Task: estimate the r2SCAN shifted to the HSE06 gap result for Sr₂Cl₂Se₂O₈ (space group C2/m).
Answer: absorption threshold for vertical transitions at α = 1 μm⁻¹ 4.42 eV, calculated absorption onset relative to the band gap 0.32 eV, absorption threshold for vertical transitions at α = 10 μm⁻¹ 7.56 eV, coefficient of direct absorption for 589 nm light 0.00 per μm and ideal solar cell efficiency η (thickness L = 0.5 μm, direct absorption) 0.0 %

Q: What does r2SCAN+rVV10 shifted to the HSE06 gap give for Fr3Cl2F (space group P-3m1)?
A: The absorption threshold for vertical transitions at α = 1 μm⁻¹ is 5.82 eV, the calculated absorption onset relative to the band gap is 0.15 eV, the absorption threshold for vertical transitions at α = 10 μm⁻¹ is 6.66 eV, the coefficient of direct absorption for 589 nm light is 0.00 per μm and the ideal solar cell efficiency η (thickness L = 0.5 μm, direct absorption) is 0.0 %.

Task: estimate the r2SCAN+U shifted to the HSE06 gap result for SnMnF₄ (space group C2/c).
Answer: absorption threshold for vertical transitions at α = 1 μm⁻¹ 4.90 eV, calculated absorption onset relative to the band gap 0.85 eV, absorption threshold for vertical transitions at α = 10 μm⁻¹ 5.14 eV, coefficient of direct absorption for 589 nm light 0.00 per μm and ideal solar cell efficiency η (thickness L = 0.5 μm, direct absorption) 0.0 %

Q: What does r2SCAN shifted to the HSE06 gap give for gallium vanadate (GaVO₄) (space group C2/m)?
A: The absorption threshold for vertical transitions at α = 1 μm⁻¹ is 3.84 eV, the calculated absorption onset relative to the band gap is 0.13 eV, the absorption threshold for vertical transitions at α = 10 μm⁻¹ is 3.99 eV, the coefficient of direct absorption for 589 nm light is 0.00 per μm and the ideal solar cell efficiency η (thickness L = 0.5 μm, direct absorption) is 0.2 %.